compound, space group, case, theory, remark, result
H-passivated Si(111) (initially one H per top-layer Si) with HCl added at a coverage of 5.2 nm⁻², -, "recoil ejection of SiHCl2 from the surface, COM kick to SiHCl2 along the outward normal, E_recoil = 4.954 eV, 1 Si-Si bond to slab, group's Si at depth 2.82 Å from topmost atom, A_cell = 1.15 nm², T = 0 K, one run", r2SCAN molecular dynamics, -, SiHCl2 displacement along the outward normal at t = 18.39 fs 0.550 angstrom; SiHCl2 displacement along the outward normal at t = 35.99 fs 1.02 angstrom; SiHCl2 displacement along the outward normal at t = 57.99 fs 1.52 angstrom; SiHCl2 displacement along the outward normal at t = 86.59 fs 2.03 angstrom; SiHCl2 displacement along the outward normal at t = 126.19 fs 2.51 angstrom; SiHCl2 displacement along the outward normal at t = 220.79 fs 3.01 angstrom
Ni2Si, "Pnma, #62", "Pt diffusing by the vacancy mechanism, Ni-site species + V_Ni pair, cell setting b < a < c, chemical-potential range cut off by elemental precipitation or spontaneous vacancies, stability against other compounds not imposed", DFT (r2SCAN), this method missed its lab check; diffusion in real samples may be far faster, Ni-rich activation energy for diffusion via equilibrium vacancies 2.32 eV; Si-rich activation energy for diffusion via equilibrium vacancies 1.53 eV
Ru(0001) with a quarter monolayer of atomic oxygen adsorbed at hcp hollows in a (2×2) arrangement, -, "N atom (bonded to 2 C and Hf; N-C 1.40 to 1.46 Å, N-Hf 2.11 Å; one of 3 alike) of intact adsorbed Hf(NEt2)4, θ = 0.57 nm⁻²", r2SCAN ΔSCF on r2SCAN+rVV10 geometries, not checked against measurements, "core-level N 1s binding-energy shift (relative to N bonded to 2 C and Hf in gaseous Hf(NEt2)4, after adding the adsorbate-free surface's work function) -0.11 eV; initial-state part of the N 1s shift (relative to N bonded to 2 C and Hf in gaseous Hf(NEt2)4, after adding the adsorbate-free surface's work function) 1.84 eV; final-state (screening) part of the N 1s shift (relative to N bonded to 2 C and Hf in gaseous Hf(NEt2)4, after adding the adsorbate-free surface's work function) -1.95 eV"
"Mo(110), with half a layer of O in threefold hollows (2×1)", -, "one impact of a neutral 50 eV Ar atom, incident along the normal, on a line that passes 0.72 Å from O 1.1 Å above the top and 0.97 Å from Mo 0.1 Å below the top, slab at 0 K, depths below the host's highest atom, negative above it", r2SCAN molecular dynamics, "one trajectory, not a mean", kinetic energy of the target slab 387.8 fs into the simulation 7.24 eV
"In-Ga-Zn oxide (amorphous, 3:1:1 metal atomic ratio)", -, "O atom (bonded to 3 In and 1 Zn; 3.89 Å from the defect) at interstitial H (charge -1; as H on metal; nearest metals Zn at 1.7 Å, In at 1.8 Å, Zn at 2.8 Å, Ga at 3.1 Å and In at 3.2 Å)", HSE06 on r2SCAN geometries, such values missed their lab check; a learned potential made the glass; usually not the lowest form at this charge, ¹⁷O NMR quadrupolar coupling parameter C_Q -2.43 MHz
"hydroxylated bixbyite In2O3(111), with 3.4 bridging OH per nm²", -, "reaction O-H* + SiCl4 → O-SiCl3* + HCl (first ligand exchange), 1.78 nm² cell", r2SCAN+rVV10, this method missed its lab check on barriers; a barrierless path may exist; a higher saddle may lie on the way; the saddle covers only a later part of the step, "activation barrier from the start of the path 0.06 eV; energy of the activated complex with the isolated reactants taken as zero -1.43 eV; overall Ea (max. rise from any state to a later state, incl. desorption) 0.45 eV"
cubic BN, "F4̄3m, no. 216", "B-site Cu, spin state with total moment 3 μB for defect charge +1 and 2 μB for defect charge 0", hybrid DFT (HSE06), such values missed their lab check, free-to-bound emission linewidth at 0 K (electron capture in charge state +1) 0.44 eV
Rh35Ta65 in amorphous form, -, melt-quench model, DFT-PBEsol, a learned potential made the glass, d_min(Rh–Rh) 2.53 angstrom; smallest distance between rhodium and tantalum atoms 2.40 angstrom; d_min(Ta–Ta) 2.50 angstrom